Simulation summary

Task: estimate the r2SCAN+rVV10 result for tetragonal MnSbTi in P4/nmm (remark: doubtful: it includes the strain energy of another functional's geometry).
Answer: ΔEf -0.3 eV atom⁻¹

Q: What does PET-OMAD-S (machine-learned potential) give for the (111) surface of vacancy-ordered double perovskite Rb2HfCl6 in Fm-3m (11.7 Å film)?
A: The surface energy γ is 0.0 J m⁻².